{"formula": "production of NH2⁻ plus AlCl by dissociative attachment of a free electron to vapor-phase AlCl(NH2)", "xc": "B2GP-PLYP-D3(BJ)//ωB97X-D3(BJ)", "remark": "not checked against measurements", "thermochemical reaction threshold ΔE(0 K) [eV]": 1.85}